TASK gives interstitial O close to the a-Al2O3/(-201)-oriented β-Ga2O3 interface (3.1 Å deep in the a-Al2O3 layer measured from interface 1, with bonds to 2 Al and 1 O when charged +2, and to 3 Al when charged -2) (remark: one site in one model; its depth differs with its charge; the same calculation in HSE06 missed its lab check) an effective correlation energy U (charge +1) of 1.11 eV, an effective correlation energy U (charge 0) of 0.84 eV and an effective correlation energy U (charge -1) of -0.08 eV.
DFT-HSE06 predicts that C on O's site in HfO2 (space group Pca21) (on the O site with 4 Hf neighbours at a mean 2.18 Å, net spin 0 μB at charge +6 and 1 μB at charge +5, in a metastable form at charge +5) (remark: it has rearranged away from the named sites; one charge is never the lowest (negative U); an unsure charge correction; a lower structure may be missing) has a mass-weighted displacement ΔQ between the charge states (+6/+5) of 3.00 amu^½ Å and a largest displacement of an atom between the charge states (+6/+5) of 0.27 Å.
ωB97M-V/SMD//B3LYP-D4 gives silicon–hydrogen bond scission in Si(OH)3-H on reaction with NH2O⁻ under aqueous conditions (3 additional explicit water molecules, 1 M etchant, associative mechanism) (remark: this method missed its lab check) a Gibbs energy barrier at 25 °C (largest rise from the reactants or any minimum reached first) of 65.0 kJ/mol, a log10 of the Eyring rate per bond in s⁻¹ (25 °C, 1 mol/L of etchant) of 1.4 and a log10 of the second-order Eyring rate constant per bond in L mol⁻¹ s⁻¹ (25 °C, dilute limit) of 6.4.
PBEsol on HSE06 geometries predicts that Co on Zr's site in monoclinic ZrO2 (space group P21/c) (charge -1, spin 2, about C1 symmetry, nucleus: Zr with 7 O at 2.05 to 2.29 Å, 3.82 Å from the atom with the most spin) has a net spin on the atom (in its Voronoi cell) of 0.015 electrons.
ωB97M-V//ωB97X-D3(BJ) predicts that the gas-phase proton-transfer reaction WCl4F + HF → WCl3F2 + HCl (remark: this method missed its lab check on transition metals' reaction enthalpies; strong spin-orbit coupling is left out) has a reaction enthalpy at 298 K of -20.0 kJ/mol, a Gibbs energy of reaction at 100 °C and 1 bar of -21.1 kJ/mol, a Gibbs energy of reaction at 200 °C and 1 bar of -21.5 kJ/mol, a Gibbs energy of reaction at 300 °C and 1 bar of -21.8 kJ/mol and a Gibbs energy of reaction at 400 °C and 1 bar of -22.2 kJ/mol.
DFT-r2SCAN predicts that O substituting for N at the Σ5 (310)[001] symmetric tilt grain boundary in rock-salt TiN (one solute atom per 0.57 nm²) (remark: not checked against measurements) has a Rice-Wang change in the work of separation per solute atom (negative if embrittling) (solute at its most stable site on either fracture surface) of -0.09 eV, a change in the work of separation per area (solute at its most stable site on either fracture surface) of -0.03 J/m² and a free-surface segregation energy from a substitutional site in bulk TiN (negative if bound) (solute at its most stable site on either fracture surface) of -0.71 eV.
BEEF-vdW on rescaled rev-vdW-DF2 geometries gives a single Ti-for-Mo substitution 0.1 Å deep in the Mo/Si-terminated (110) slab of tetragonal MoSi2 (remark: the same calculation in rev-vdW-DF2 missed its lab check on pure metals) a substitution energy (Ti taken from solid Ti, Mo returned to solid Mo) of -0.40 eV and a segregation energy (from the like site 4.6 Å deep, negative if this site is favored) of -0.76 eV.
LAK with a full core hole on r²SCAN geometries gives an O atom (neighbours In at 2.00 Å (which has 4 O), In at 2.12 Å (6 O), In at 2.16 Å (6 O); 2.0 Å from the defect) at an O vacancy (charge +2; the missing O was bonded to 3 In and 1 Zn; nearest metals In at 2.0 Å, Zn at 2.4 Å, In at 2.5 Å, In at 2.6 Å and Zn at 3.2 Å) in In-Zn-O in the amorphous phase (In:Zn at. ratio 2:1) (1 eV broadening, energies calibrated against the measured ZnO peak) (remark: not checked against measurements; a learned potential made the glass) a peak cross-section of the O K-edge absorption (1st of 3 peaks) of 0.99 Mb, a peak cross-section of the O K-edge absorption (2nd of 3 peaks) of 0.55 Mb and a peak cross-section of the O K-edge absorption (3rd of 3 peaks) of 0.55 Mb.